DFT results

When a C atom (in C8H23HfN4; bonded to 3 H and C; one of 2 alike) of the adsorbed product of the step O-Hf(NEtMe)3* + Me2NNH2 → O-Hf(NEtMe)2(NHNMe2)* + HNEtMe (earlier: Hf(NEtMe)4 binds at O-H and loses NEtMe as HNEtMe) on low-cristobalite SiO₂ (101) facet terminated by single silanols at 4.9/nm² (surface concentration Γ = 0.61 nm⁻²) is calculated with PBEsol ΔSCF on r2SCAN+rVV10 geometries (remark: not checked against measurements; the product may have lower forms), the C 1s core-level shift vs. C bound to 3 H and another C in gas-phase TEMAH is -0.45 eV.
We ran HSE06 ΔSCF on r2SCAN+rVV10 geometries on a C atom (bonded to 3 H and C) of intact adsorbed EtOH on bare, unpassivated (110) InP (surface concentration Γ = 0.68 nm⁻²) (remark: not checked against measurements) and found that its core-level C 1s binding-energy shift (relative to C bonded to 3 H and C in gaseous EtOH) is -0.51 eV.
When a C atom (bonded to 3 H and C) of intact adsorbed BuOH on a-Al₂O₃ functionalized with OH at 7.2 groups/nm² (surface concentration Γ = 0.90 nm⁻²) is calculated with PBEsol ΔSCF on r2SCAN+rVV10 geometries (remark: not checked against measurements; one small patch, and a learned potential made the glass; the surface is metastable, as it has a lower form), the core-level C 1s binding-energy shift (relative to C bonded to 3 H and C in gaseous BuOH) is -0.41 eV.
When a C atom (bonded to 2 H, O and C; one of 2 alike) of intact adsorbed ethylene glycol on adsorbate-free Cu (111) facet (surface concentration Γ = 1.14 nm⁻²) is calculated with r2SCAN ΔSCF on r2SCAN+rVV10 geometries (remark: not checked against measurements), the core-level C 1s binding-energy shift (relative to C bonded to 2 H, O and C in gaseous glycol, after adding the adsorbate-free surface's work function) is -1.51 eV, the initial-state part of the C 1s shift (relative to C bonded to 2 H, O and C in gaseous glycol, after adding the adsorbate-free surface's work function) is 0.91 eV and the final-state (screening) part of the C 1s shift (relative to C bonded to 2 H, O and C in gaseous glycol, after adding the adsorbate-free surface's work function) is -2.42 eV.